DFT results

At the r2SCAN level, SnAgTi₂ in P4/mmm shows an average interband ε₂ between 800 and 2500 nm of 30.

According to r2SCAN, GaHo in Cmcm has a bulk modulus of 75 GPa.